DFT results

Task: estimate the the Boltzmann equation for a metal (r2SCAN, scaled by Ziman's formula, with PBEsol's spin-orbit correction) result for the tantalum nitride Ta4N5 (I4/m).
Answer: phonon contribution to the resistivity at 77 K from Ziman's formula with the r2SCAN functional and any spin-orbit coupling (SOC) correction 16.42 uOhm cm

Task: estimate the the Boltzmann equation for a metal (r2SCAN, scaled by Ziman's formula, with PBEsol's spin-orbit correction) result for Hf4WN4 (I4/m).
Answer: phonon contribution to the resistivity at 77 K from Ziman's formula with the r2SCAN functional and any spin-orbit coupling (SOC) correction 5.86 uOhm cm

Task: estimate the the Boltzmann equation for a metal (r2SCAN, scaled by Ziman's formula, with PBEsol's spin-orbit correction) result for the hafnium zinc nitride Hf3ZnN (Cmcm).
Answer: phonon contribution to the resistivity at 77 K from Ziman's formula with the r2SCAN functional and any spin-orbit coupling (SOC) correction 7.64 uOhm cm

Task: estimate the the Boltzmann equation for a metal (r2SCAN, scaled by Ziman's formula, with PBEsol's spin-orbit correction) result for intermetallic TaNb12Al3 (Pmmm).
Answer: phonon contribution to the resistivity at 77 K from Ziman's formula with the r2SCAN functional and any spin-orbit coupling (SOC) correction 28.53 uOhm cm

Q: What does the Boltzmann equation for a metal (r2SCAN, scaled by Ziman's formula, with PBEsol's spin-orbit correction) give for the zirconium palladium antimonide ZrPdSb (Pnma)?
A: The phonon contribution to the resistivity at 77 K from Ziman's formula with the r2SCAN functional and any spin-orbit coupling (SOC) correction is 17.25 uOhm cm.

Task: estimate the the Boltzmann equation for a metal (r2SCAN, scaled by Ziman's formula, with PBEsol's spin-orbit correction) result for intermetallic Li5Sn2 (R-3m).
Answer: phonon contribution to the resistivity at 77 K from Ziman's formula with the r2SCAN functional and any spin-orbit coupling (SOC) correction 2.67 uOhm cm

Task: estimate the the Boltzmann equation for a metal (r2SCAN, scaled by Ziman's formula, with PBEsol's spin-orbit correction) result for the thorium hafnium nitride ThHfN2 (R-3m).
Answer: phonon contribution to the resistivity at 77 K from Ziman's formula with the r2SCAN functional and any spin-orbit coupling (SOC) correction 1.17 uOhm cm

Q: What does the Boltzmann equation for a metal (r2SCAN, scaled by Ziman's formula, with PBEsol's spin-orbit correction) give for the lutetium carbide Lu2C (R-3m)?
A: The phonon contribution to the resistivity at 77 K from Ziman's formula with the r2SCAN functional and any spin-orbit coupling (SOC) correction is 8.82 uOhm cm.

Q: What does the Boltzmann equation for a metal (r2SCAN, scaled by Ziman's formula, with PBEsol's spin-orbit correction) give for the actinium germanide AcGe2 (I4_1/amd)?
A: The phonon contribution to the resistivity at 77 K from Ziman's formula with the r2SCAN functional and any spin-orbit coupling (SOC) correction is 14.16 uOhm cm.

Q: What does the Boltzmann equation for a metal (r2SCAN, scaled by Ziman's formula, with PBEsol's spin-orbit correction) give for intermetallic SrAu2Ga2 (P4/nmm)?
A: The phonon contribution to the resistivity at 77 K from Ziman's formula with the r2SCAN functional and any spin-orbit coupling (SOC) correction is 8.03 uOhm cm.

Q: What does the Boltzmann equation for a metal (r2SCAN, scaled by Ziman's formula, with PBEsol's spin-orbit correction) give for Zr12Tl3Sn (Im-3m) (spin-orbit: if heavy)?
A: The phonon contribution to the resistivity at 77 K from Ziman's formula with the r2SCAN functional and any spin-orbit coupling (SOC) correction is 7.46 uOhm cm.

Q: What does the Boltzmann equation for a metal (r2SCAN, scaled by Ziman's formula, with PBEsol's spin-orbit correction) give for the aluminum hafnium nitride Al2Hf5N3 (R-3m)?
A: The phonon contribution to the resistivity at 77 K from Ziman's formula with the r2SCAN functional and any spin-orbit coupling (SOC) correction is 4.95 uOhm cm.